V<sub>2</sub>CaSrO<sub>6</sub> (P4/mmm); PBE (remark: doubtful); largest on-site spin moment: 0.342 μ_B
Re<sub>2</sub>TaS<sub>5</sub>Se, ultrathin sheet, ΔL/L<sub>0</sub> = +2.4% along the in-plane direction orthogonal to a shortest lattice vector, other dimensions clamped; r²SCAN (remark: doubtful: the average over energy may be far from the value at the Fermi level itself, and can even change the other way); electronic density of states near the Fermi level (within about 0.2 eV): 0.332 states/eV per atom
HfTi3NbN5 (R3m), -1% biaxial strain in the (0001) plane; PBE; a-axis lattice constant: 3.043 Å; c-axis lattice parameter: 37.98 Å; calculated density: 7.931 g/cc; mean nearest-neighbor separation: 2.149 Å; distance from hafnium to the closest atom in its first coordination shell: 2.212 Å; longest Hf–neighbour distance in the first coordination sphere: 2.214 Å
TiNbS<sub>4</sub>, ultrathin sheet, at the lattice parameters of NbWS<sub>4</sub>; PBE; magnetization M: 0.16 Bohr magnetons per atom
SrAl2ZrO6 (R32); PBEsol; atomic volume: 10.2 Å³/atom
ordered WGe<sub>0.25</sub>Si<sub>1.75</sub> (Pm), +5.4% shear, axes [100] and [010]; PBE; electronic density of states near the Fermi level (within about 0.4 eV): 0.166 states/eV per atom; strain energy per atom: 22.92 meV per atom; tangential stress: 9.631 GPa
LaNiSi (I41md), -3% biaxial strain in the (001) plane; LDA; atomic volume: 18.7 Å³/atom
GeSi<sub>2</sub> (I-4m2), under uniaxial strain of +2% in the [001] direction, other dimensions fixed; PBEsol; calculated energy band gap: 0.39 eV
Ti<sub>2</sub>CN (R-3m); LDA; atomic volume: 9.4 Å³/atom
Ga<sub>2</sub>Al<sub>2</sub>SiO<sub>8</sub> (C2/m), +0.8% [100] uniaxial strain; PBEsol; longest Al–neighbour distance in the first coordination sphere: 2.004 Å; mean transverse normal strain: -0.194 %
NiPtFeMn (Pmmm), +1.6% [100] uniaxial strain; PBE; a-axis lattice constant: 3.717 Å; b lattice parameter: 3.745 Å; c-axis lattice parameter: 3.771 Å; calculated density: 11.53 g/cc; mean nearest-neighbor separation: 2.638 Å; distance from manganese to the closest atom in its first coordination shell: 2.638 Å
Cd3Zn2S3Se2 (Cm); PBEsol; atomic volume: 23.7 Å³/atom
ordered HfS<sub>0.5</sub>Se<sub>1.5</sub> (P3m1); PET-OMat-S+D3(BJ) (machine-learned potential) (remark: without LO-TO splitting); maximum zone-center phonon frequency (no LO-TO splitting): 303 cm-1
Sb<sub>4</sub>S<sub>3</sub>SeTe<sub>2</sub>, ultrathin sheet, uniaxially strained by +2% along a shortest lattice vector; PET-OMat-S (machine-learned potential); strain energy per atom: 1.952 meV per atom; uniaxial stress (tension positive): 1.048 N/m
PtAl (R-3m); PBE; ΔH<sub>f</sub>: -0.81 eV/atom [experimental value: PtAl (P213): formation enthalpy = -47.95 kcal/mol (298 K)]
GeO (P4/nmm), at 1 GPa; LDA; atomic volume: 12.8 Å³/atom